DFT (PBEsol) predicts that B1 ScP has a Hill shear modulus of 66.73 GPa, a VRH Young's modulus of 165.0 GPa, an elastic stiffness c11 of 240.4 GPa, an elastic stiffness c12 of 36.18 GPa, an elastic stiffness c44 of 49.86 GPa and a Γ-point frequency of the computational cell's topmost phonon branch of 331.5 1/cm.
PET-OMAD-S+D3(BJ) (machine-learned potential) predicts that Li₅VO₅ [C2/m] has a Hill shear modulus of 73.61 GPa, a VRH Young's modulus of 181.7 GPa, a ν (Hill average) of 0.234, a v_L (polycrystal) of 8.420 km s⁻¹, a transverse wave speed c_T in a polycrystalline solid of 4.959 km s⁻¹ and a Debye temperature Θ_D from the average sound velocity of 806.4 K.
PET-OMAD-S (machine-learned potential) gives ordered K₀.₅Na₀.₅InI₁.₅Br₀.₅ [Pm] a Hill shear modulus of 5.92 GPa, a VRH Young's modulus of 15.64 GPa, a Γ-point frequency of the computational cell's topmost phonon branch of 134.3 1/cm, a formation energy referenced to the P2/m phases of KNaIn₂I₄ and KNaIn₂Br₄ of 6.752 meV/atom, a ν (Hill average) of 0.320 and a v_L (polycrystal) of 2.326 km s⁻¹.
SevenNet-0 (machine-learned potential) predicts that LaAlB2O6 [R-3] has a Hill shear modulus of 58.94 GPa, a VRH Young's modulus of 155.3 GPa, an elastic stiffness c11 of 302.2 GPa, an elastic stiffness c12 of 110.8 GPa, an elastic stiffness c13 of 90.08 GPa and an elastic stiffness c33 of 160.2 GPa.
PET-MAD-S 1.6 (machine-learned potential) predicts that SrAu [R3̄m] has a Hill shear modulus of 14.22 GPa, a VRH Young's modulus of 37.31 GPa, an elastic stiffness c11 of 67.05 GPa, an elastic stiffness c12 of 42.06 GPa, an elastic stiffness c13 of 13.74 GPa and an elastic stiffness c33 of 43.44 GPa.
MACE-MPA-0 (machine-learned potential) gives Ti₃VC₂ [R3̄m] a Hill shear modulus of 60.75 GPa, a VRH Young's modulus of 159.7 GPa, an elastic stiffness c11 of 303.5 GPa, an elastic stiffness c12 of 97.10 GPa, an elastic stiffness c13 of 81.70 GPa and an elastic stiffness c33 of 195.2 GPa.
PET-MAD-S 1.6 (machine-learned potential) predicts that RbIn2TlSe4 [P-6m2] has a Hill shear modulus of 20.81 GPa, a VRH Young's modulus of 53.48 GPa, an elastic stiffness c11 of 70.02 GPa, an elastic stiffness c12 of 31.94 GPa, an elastic stiffness c13 of 24.29 GPa and an elastic stiffness c33 of 71.69 GPa.
r2SCAN meta-GGA gives ordered GeS₀.₂₅Se₀.₅Te₀.₂₅ [Cmmm] a Hill shear modulus of 46.41 GPa, a VRH Young's modulus of 111.0 GPa, a ν (Hill average) of 0.195, a v_L (polycrystal) of 4.683 km s⁻¹, a transverse wave speed c_T in a polycrystalline solid of 2.881 km s⁻¹ and a Debye temperature Θ_D from the average sound velocity of 334.9 K.
PET-OMat-S (machine-learned potential) gives Cs₂PuBrCl₅ [Cm] a Hill shear modulus of 3.52 GPa, a VRH Young's modulus of 9.34 GPa, a Γ-point frequency of the computational cell's topmost phonon branch of 272.7 1/cm, a formation energy referenced to the P3̄m1 phases of Cs₂PuCl₆ and Cs₂PuBr₆ of 1.578 meV/atom, a ν (Hill average) of 0.326 and a v_L (polycrystal) of 1.871 km s⁻¹.
MACE-MPA-0 (machine-learned potential) gives Ni₃PdTl₈ [Pm3̄m] a Hill shear modulus of 16.30 GPa, a VRH Young's modulus of 43.70 GPa, an elastic stiffness c11 of 78.31 GPa, an elastic stiffness c12 of 29.18 GPa, an elastic stiffness c44 of 12.32 GPa and a ν (Hill average) of 0.340.
PET-OMat-S+D3(BJ) (machine-learned potential) predicts that ZrRhP [F4̄3m] has a Hill shear modulus of 60.13 GPa, a VRH Young's modulus of 161.3 GPa, an elastic stiffness c11 of 227.2 GPa, an elastic stiffness c12 of 140.8 GPa, an elastic stiffness c44 of 75.05 GPa and a ν (Hill average) of 0.342.
DFT (PBEsol) gives K₂SeCl₄ [I4/mmm] a Hill shear modulus of 7.20 GPa, a VRH Young's modulus of 18.17 GPa, an elastic stiffness c11 of 28.04 GPa, an elastic stiffness c12 of 6.47 GPa and an elastic stiffness c13 of 6.03 GPa.